crystal, case, functional, remark, energy change on reactive adsorption of the gas-phase molecule (negative if exothermic) [eV]
"acetone adsorbed on Si(100)-(2×1), with one OH and one H on each dimer, and every OH on the same side of the row", "coverage 0.85 per nm², reacted: C3H7O (with H from the surface, on Si)", RPBE-D3//r2SCAN+rVV10, not checked against measurements; other products may be lower, -1.37
F2 adsorbed on α-cristobalite SiO2(101) with 4.9 Si-CH3 per nm², "coverage 0.61 per nm², reacted: split into CH3F (with CH3 from the surface, unbound) and F (on Si), 1 F-F bond opened", ωB97M-V//r2SCAN+rVV10, not checked against measurements; other products may be lower, -6.44